Simulation summary

gaseous SnMe(OH)3⁻, doublet, anion of: trihydroxo(methyl)tin by ωB97X-D3(BJ) -> largest oxygen–tin–oxygen bond angle 159 degrees
amorphous indium gallium zinc oxide with an atomic ratio of In:Ga:Zn = 1:1:2, In atom (bonded to 5 O at 2.03 to 2.50 Å), defect-free quenched configuration #1 by r²SCAN (remark: such values missed their lab check, which had only other elements; a learned potential made the glass) -> ¹¹⁵In nuclear quadrupole coupling constant (C_Q) -208 MHz, EFG asymmetry parameter η 0.77
Zn2SnO4 (space group P4122), Gd on Zn's site, on the 4c site with 4 O neighbours at a mean 1.99 Å by DD-RSH-CAM + a hydrogenic model with r2SCAN's band mass (remark: the host's gap may be too wide; this method missed its lab check; 4f levels left out) -> (+/0) level relative to the valence band maximum 4.75 eV, (+/0) level's depth below the conduction band minimum 0.03 eV
amorphous In-Ga-O with In:Ga = 1:5, Ga atom (bonded to 4 O at 1.78 to 1.89 Å), defect-free quenched configuration #2 by LAK on r2SCAN geometries (remark: such values missed their lab check; a learned potential made the glass) -> ⁷¹Ga QCC (C_Q) 12.9 MHz
amorphous Al₂O₃ with 7.2×10¹⁴ OH/cm², reaction O-H* + MoCl5 → O-MoCl4* + HCl at a full inhibitor layer of acetic acid (bound by AcOH + OH* → C2H3O2* + H2O; 5.4 per nm²), less one molecule per cell,, surface cell area 1.11 nm² by HSE06-D3(BJ)//r2SCAN+rVV10 (remark: not checked against measurements; a surface atom is drawn up, over an unknown barrier; one patch of a glass that a learned potential made; the reference layer relaxed to a lower form; the slab has a lower form; the top may be a constrained point on the way into the layer) -> ETS relative to the separated reactants 1.14 eV, increase in TS energy caused by the inhibitor, relative to the uninhibited surface, each at its best site 2.58 eV
N vacancy in a TiN(001)–a-SiO₂–TiN(001) sandwich containing 1.7 surplus O atoms per nm², site in the electrode's interface layer (interface 1), CN(Ti) = 5, 8.6×10¹³ cm⁻² by LAK (remark: one site in one model; only its sign was checked against measurements) -> change in n-type Schottky barrier height, ΔSBH_n (positive with rising EWF) -0.02 eV
dissociative ionization of gaseous FeCl₂(CO) to FeCl₂⁺ + CO + 2e⁻ by electron impact by ωB97M-V//ωB97X-D3(BJ) (remark: not checked against measurements) -> thermodynamic threshold (T = 0 K) 10.85 eV
3C-silicon carbide (space group F-43m), Cu at the C position, q = +3, Cu relaxed off-site to a vacancy–interstitial-like geometry, no electron–phonon scattering, defect density 1e20 cm⁻³ by r2SCAN + T-matrix and Boltzmann transport (remark: this method missed its lab check on dopants that give free carriers; the defect's scattering is probably a little low; may not be converged in the phonon mesh) -> loss of lattice thermal conductivity (LTC) at 300 K 65 %, thermal resistivity increment ΔW (300 K) 3.6 m K/kW
gas-phase reaction AsH2Ph → AsH + C6H6 by transition-state theory on CCSD(T)//PBE0-D3(BJ) (remark: not checked against measurements; the products need a change of spin) -> log10 k_uni (s⁻¹) in the high-pressure limit at 200 °C -7.8, log10 k_uni (s⁻¹) in the high-pressure limit at 300 °C -4.1, log10 k_uni (s⁻¹) in the high-pressure limit at 400 °C -1.4
parallel-plate capacitor of wurtzite-type Al₀.₆₇Sc₀.₃₃N(0001) with both Pt(111) plates grounded, tFE = 8 cation layers, ordered alloy (minority-cation zigzag chains), Pt (fcc) strained to the FE, abrupt interfaces, single domain by RPBE on r2SCAN+rVV10 geometries (remark: the same calculation in r2SCAN+rVV10 missed its lab check; includes any change in the interface's bonding) -> change in electron barrier height on polarisation reversal (pointing away from the electrode minus towards it) -0.33 eV
an isolated pair of neutral Si and Ir atoms, lowest electronic state found, relative to the separate atoms by scalar-relativistic PBE0 (remark: not checked against measurements; lacks spin-orbit coupling, which matters here) -> interaction energy at a separation of 0.9 Å 188.7 eV, interaction energy at a separation of 1 Å 116.9 eV, interaction energy at a separation of 1.1 Å 71.24 eV, interaction energy at a separation of 1.2 Å 42.96 eV, interaction energy at a separation of 1.3 Å 25.13 eV, interaction energy at a separation of 1.4 Å 13.68 eV
an adlayer of NH3 on Si-terminated PtSi(011) (axes b < a < c), 1.58 nm² cell by rev-vdW-DF2 (remark: not checked against measurements) -> average chemisorption or physisorption energy per adsorbate at 0.6 per nm², negative if bound -1.19 eV, average chemisorption or physisorption energy per adsorbate at 2.5 per nm², negative if bound -0.99 eV, average chemisorption or physisorption energy per adsorbate at 3.8 per nm², negative if bound -0.77 eV, average chemisorption or physisorption energy per adsorbate at 5.1 per nm², negative if bound -0.61 eV
protonation of adsorbed acac by HCOOH* to form Hacac* and HCOO* on Rh(111), Hacac: acetylacetone (enol), acac: acetylacetonate by optB88-vdW//rev-vdW-DF2 (remark: the same calculation in rev-vdW-DF2 missed its lab check) -> ETS − EIS, with the reactants adsorbed separately as the initial state 0.03 eV
[Pb(H₂O)₆]²⁺ + SO₄²⁻ = [Pb(SO₄)(H₂O)₃] + 3 H₂O (aqueous), ligand, in any protonation state: sulfate by r2SCAN-D4/SMD//B3LYP-D4 with 12 explicit outer waters (remark: the same calculation in ωB97M-V/SMD missed its lab check; the method's mean absolute error on like measurements is 1.9 log units) -> base-10 logarithm of the binding constant K at 25 °C 3.9
Al(CH3CH(CH2)CH3)2Cp adsorbed on Al-terminated θ-CuAl2(001) by rev-vdW-DF2 -> nearest-neighbour distance from adsorbate Al to surface Al 2.75 Å, d_min(C–Al), adsorbate C to surface Al 2.08 Å, longest Al-C bond length in the adsorbate 2.03 Å, r_max(C–C), adsorbate-internal bonds 1.54 Å
otherwise hydrogen-covered germanium (001)-(2×1) surface, reaction SiH3Cl(g) → SiH3* + Cl* (dissociative adsorption) at the two atoms of one dimer (bare Ge and bare Ge), 2.56 nm² supercell by RPBE//r2SCAN+rVV10 (remark: not checked against measurements) -> pre-reaction adsorption energy, negative when bound 0.04 eV, reaction energy from separated reactants to product -0.87 eV
amorphous In-Ga-Zn oxide (In:Ga:Zn = 1:3:2), O atom (bonded to 1 In, 1 Ga and 1 Zn; 2.56 Å from the defect) at an O vacancy holding two H (charge 0; as two H on metals; the missing O was bonded to 1 In, 1 Ga and 2 Zn; nearest metals Zn at 1.7 Å, Ga at 1.9 Å, Zn at 2.3 Å, In at 2.4 Å and Zn at 3.5 Å) by r²SCAN (remark: not checked against measurements; a learned potential made the glass; with the core hole its sign may differ) -> initial-state O 1s core-level binding energy shift relative to the O average in the defect-free film -0.26 eV, O 1s BE shift (initial state only, same atom, defective minus pristine) -0.27 eV
bixbyite In2O3 (space group Ia-3), interstitial F, charge -1, no free-carrier scattering, 1e20 defects/cm³ by PBEsol (partly with r2SCAN force constants) + T-matrix and Boltzmann transport (remark: the same calculation in r2SCAN missed its lab check on dopants that give free carriers; the defect's scattering is probably a little low) -> lattice thermal conductivity at 300 K with defect scattering from force-constant changes only (defect mass neglected) 12.1 W/m·K
clean W(110), O atom (bonded to C, and to 2 W of the surface) of intact adsorbed EtCOOH, adsorbate coverage of 0.88 per nm² by r2SCAN on r2SCAN+rVV10 geometries -> ground-state q_Bader(O) -1.16 e, final-state Bader charge of O, including the core-hole charge -0.76 e, adsorbate Bader electron gain in the core-hole state (overstates charge transfer) 0.58
p(2×2)-O/Ir(111) (0.25 ML, fcc hollow), Hf atom (bonded to 4 Cl, and to O of the surface) of intact adsorbed HfCl4, adsorbate coverage of 0.98 per nm² by r2SCAN ΔSCF on r2SCAN+rVV10 geometries (remark: not checked against measurements; less sure for a transition metal in a compound) -> work-function-corrected Hf 4f7/2 binding energy shift vs. Hf with 4 bonded Cl neighbours in HfCl₄ vapour (Φ of the adsorbate-free surface added) -2.37 eV, initial-state Hf 4f7/2 binding energy shift (vs. Hf bound to 4 Cl in gaseous HfCl₄, work function of the adsorbate-free surface added) 0.05 eV, Hf 4f7/2 binding-energy shift due to final-state effects, relative to hafnium bonded to 4 chlorine atoms in gaseous HfCl₄, after adding the work function of the surface without adsorbates -2.42 eV
Hf₀.₅Zr₀.₅O₂:Ho (Pca2₁, 6.25% cation-site substitution, 1.56% of O sites vacant for charge balance), cell and ions relaxed to zero stress, single Hf₁₅Zr₁₅Ho₂O₆₃ SQS cell, single-domain state, 1 along the long axis, 3 along P measured from the fluorite phase by LDA (remark: not checked against measurements) -> piezoelectric coefficient e33 -1.52 C m⁻², piezoelectric coefficient e31 -0.90 C m⁻², piezoelectric coefficient e32 -1.46 C m⁻², piezoelectric coefficient e15 -0.10 C m⁻², piezoelectric coefficient e24 0.72 C m⁻²
diamond (carbon), Ru substitutional by HSE06 -> nearest-neighbour Ru–C distance, charge state +1 1.81 Å, off-centre displacement of the Ru atom at charge +1 0.03 Å, nearest-neighbour Ru–C distance, charge state 0 1.80 Å, off-centre displacement of the Ru atom at charge 0 0.01 Å, nearest-neighbour Ru–C distance, charge state -1 1.81 Å, off-centre displacement of the Ru atom at charge -1 0.14 Å
Al3 cluster adsorbed on clean GaN(10-10), unreacted adsorbed state by r2SCAN+rVV10 (remark: this method missed its lab check; the program warned about an electronic state) -> energy of the heaped or upright form less the flat-lying form 1.17 eV
the intermediate in the aqueous cleavage of the Si-O bond of Si(OH)3-OTi(OH)3 (a cluster model of a silicate of Ti) by OH⁻, 3 further explicit waters, etchant at 1 mol/L, associative path; at this point: adduct by ωB97M-V/SMD//B3LYP-D4 -> Wiberg bond order (WBO) of the silicon–oxygen bond to the leaving group 0.54, intrinsic atomic orbital (IAO) charge on the Si center 1.86 e, IAO partial charge of the leaving oxygen atom -0.81 e